Computed values

| compound | case | functional | remark | log10 of the equilibrium constant at 25 °C | standard Gibbs energy of reaction at 25 °C [kJ/mol] |
|---|---|---|---|---|---|
| [Ta(C2H3O2)(OH)5]⁻ + C2H4O2 = [TaO(C2H3O2)2(OH)2(H2O)]⁻ + H2O (aqueous) | ligand, in any protonation state: acetate | ωB97M-V/SMD//B3LYP-D4 with 12 explicit outer waters | not checked against measurements, and ωB97M-V/SMD's mean absolute error on binding constants is 2.5 log units | 1.3 | -7.7 |